When Al substituting for Zn (site 1 of 2) in Zn2SiO4 (R-3) (1 in 12) is calculated with r2SCAN, the lattice constant a is 13.95 Å, the lattice constant c is 9.293 Å, the mean distance from the doped site to its 4 nearest neighbours is 1.792 Å and the change in volume per atom is -0.040 %. We ran r2SCAN on S substituting for O (site 3 of 3) in Ba4AgAuO6 (Cmcm) (1 in 12) and found that its lattice constant a is 13.41 Å, its lattice constant b is 5.963 Å, its lattice constant c is 11.54 Å, its mean distance from the doped site to its nearest neighbour is 2.320 Å and its change in volume per atom is 4.771 %.